DFT results

| formula | symmetry | method | interband contribution to ε2 at 0.5 eV | interband contribution to ε2 at 0.75 eV | interband contribution to ε2 at 1 eV | interband contribution to ε2 at 1.25 eV | interband contribution to ε2 at 1.5 eV | interband contribution to ε2 at 2 eV |
|---|---|---|---|---|---|---|---|---|
| B2Ir3Mg | P6/mmm | r2SCAN | 4.5 | 16 | 19 | 11 | 9.8 | 13 |
| Ba2PdSi3 | Fmmm | r2SCAN | 36 | 28 | 21 | 16 | 11 | 6.4 |